According to r2SCAN, Fe₃CoPt₂Ni₆ (Pm) has a density of states within about 0.4 eV of the Fermi level of 0.791 states/eV per atom, a spin polarisation near the Fermi level of -60.50 %, a largest spin moment on one atom of 3.136 μB and an energy of mixing from FePtNi2 and FeCoNi2 in the Pm structure of 9.704 meV/atom.
At the r2SCAN level, a neutral vacant Rh site (VRh) in RhPtGa₄ (P4/mmm) (supercell of 48 atoms) shows a density of states within about 0.4 eV of the Fermi level of 0.422 states/eV per atom.
According to HSE06, Te substituting for Ga in SC16 GaAs (Pa-3) (1 in 32) has a calculated widest gap near the Fermi level of 0.299 eV and a calculated gap between filled and empty levels of 0.000 eV. In the lab, undoped GaAs (sphalerite, F-43m) shows a band gap of 1.42 eV (298 K).
At the r2SCAN level, beryllium diphosphide (P2₁/c) shows a volume of 16.3 Å³ per atom.
According to LDA, MgCd₂Te₃ (Cc) has a calculated widest gap near the Fermi level of 1.032 eV and a calculated gap between filled and empty levels of 1.032 eV.
At the HISS+SOC level, the (110) surface of MgTaPt2 (P4/mmm) (10.1 Å film) (remark: doubtful: it includes the strain energy of another functional's geometry) shows a surface energy of 2.18 J/m².
At the PBEsol level, substitutional Rh on the Ni site (RhNi) in L12 Ni₃Fe (site fraction 1/24) shows a lattice constant a of 3.501 Å, a mean distance from the doped site to its 12 nearest neighbours of 2.510 Å and a change in volume per atom of 1.075 %.
At the HSEsol level, a Ca₃MgIn₄(110) slab (P4/mmm) (10.5 Å slab) (remark: doubtful: it includes the strain energy of another functional's geometry) shows a surface energy of 0.65 J/m².